dmap adsorbed on Al/Ni-terminated NiAl(110) precovered with 6.4 O per nm², 0.94 nm² cell, dmap: 1-dimethylamino-2-propoxide
functional: rev-vdW-DF2
remark: this method missed its lab check on clean surfaces; the search may have missed a lower arrangement of the layer
formation energy w.r.t. CH₄(g) + H₂O(g) + NH₃(g) + H₂(g): 2.30 eV
adsorption energy penalty vs. the clean surface (positive = weaker binding): -0.67 eV

NH2NH adsorbed on Mo(110) precovered with 1.7 C6H6 per nm², 1.75 nm² cell
functional: r2SCAN+rVV10//rev-vdW-DF2
remark: the same calculation in rev-vdW-DF2 missed its lab check on clean surfaces
formation energy relative to NH₃(g) and H₂(g): -0.01 eV

SiH₂I adsorbed on silicon-terminated C54-TiSi₂(111) after deposition of 8.8 at./nm² of silicon, 1.36 nm² of surface per periodic cell
functional: rev-vdW-DF2
remark: this method missed its lab check on clean surfaces
E_form (ref. SiH₄(g), HI(g), H₂(g)): -1.42 eV
adsorption energy penalty vs. the clean surface (positive = weaker binding): 0.07 eV

Ir(C2H4)2Cp adsorbed on Ir(211) precovered with 1.6 (Cp) per nm², 1.82 nm² of surface per periodic cell
functional: r2SCAN+rVV10//rev-vdW-DF2
remark: the same calculation in rev-vdW-DF2 missed its lab check on clean surfaces
formation energy (against Ir(C2H4)2Cp(g)): -3.60 eV
adsorption energy penalty vs. the clean surface (positive = weaker binding): 2.03 eV

interstitial gallium near the interface between amorphous HfO₂ and the underlying amorphous In₃GaZn₂O₈, 3.5 Å into the amorphous HfO2 from interface 1, bonded to 5 O at charge +3, bonded to 1 Hf + 3 O at charge +1, Fermi level at the VBM of amorphous In3GaZn2O8, against α-Ga
functional: HSE06
remark: one site in one model; not converged with the cell's size; a hybrid's energy for a metal is a doubtful reference; not checked against measurements
formation energy for a defect charge of +3: -7.19 eV
formation energy for a defect charge of +2: -3.79 eV
formation energy for a defect charge of +1: -1.52 eV

V_O near the amorphous-Al₂O₃/ZnO(11-20) interface, 1.3 Å into the amorphous Al2O3 from interface 2, at a site bonded to 2 Al + 1 Zn, Fermi level at the VBM of ZnO, against O2 molecules
functional: HSE06
remark: one site in one model; a lower structure may be missing; not checked against measurements
formation energy for a defect charge of +2: -1.73 eV

CH2CH(CH)O adsorbed on Rh(100)
functional: optB88-vdW//rev-vdW-DF2
remark: the same calculation in rev-vdW-DF2 missed its lab check
E_form (ref. CH₄(g), H₂O(g), H₂(g)): 2.98 eV

Me-amd adsorbed on Ru(10-15) precovered with 11.8 O per nm², 1.35 nm² cell, Me-amd: N,N'-dimethylacetamidinate
functional: RPBE//rev-vdW-DF2
remark: the same calculation in rev-vdW-DF2 missed its lab check on clean surfaces; the search may have missed a lower arrangement of the layer
E_form (ref. CH₄(g), NH₃(g), H₂(g)): 5.41 eV
adsorption energy penalty vs. the clean surface (positive = weaker binding): 1.38 eV

interstitial Si near the interface of SiO2 on Si(001) (model 3), 2.3 Å into the amorphous SiO2 from interface 1, bonded to 2 O + 2 Si at charge +2, bonded to 3 Si at charge -2, Fermi level at the VBM of Si, against Si
functional: HISS
remark: one site in one model; includes a wider rearrangement of the stack; the defect moves or rebonds away from this site; not converged with the cell's size; not checked against measurements
formation energy for a defect charge of 0: 0.10 eV

interstitial hydrogen close to the interface of o-Hf₀.₅Zr₀.₅O₂(100) with amorphous Al₂O₃, 1.4 Å into the orthorhombic Hf0.5Zr0.5O2 from interface 1, bonded to 1 O + 1 Zr at charge +1, bonded to 2 Hf + 1 Zr at charge -2, Fermi level at the VBM of orthorhombic Hf0.5Zr0.5O2, against H2 molecules
functional: HSE06
remark: one site in one model; the H stays a proton, with its electrons on the stack's own atoms; not checked against measurements
formation energy for a defect charge of 0: 2.38 eV

an O vacancy near the interface of Al2O3 on Ge(001), 0.4 Å into the amorphous Al2O3 from interface 1, the upper (001) face of Ge against Al2O3, at a site bonded to 1 Al + 2 Ge, Fermi level at the VBM of Ge, against O2 molecules
functional: HSE06
remark: one site in one model; not converged with the cell's size; not checked against measurements
formation energy for a defect charge of 0: 3.05 eV

amorphous gallium zinc oxide (Ga:Zn = 2:1 in atomic ratio) with interstitial oxygen, averaged over sites, Fermi level at EC, chemical potential from ½O₂
functional: HSE06 (relaxed in HSE06)
remark: a learned potential made the glass; not checked against measurements, and a related check on crystals missed
energy of formation for charge state 0: 1.09 eV
energy of formation for charge state -1: -0.18 eV
energy of formation for charge state -2: -2.18 eV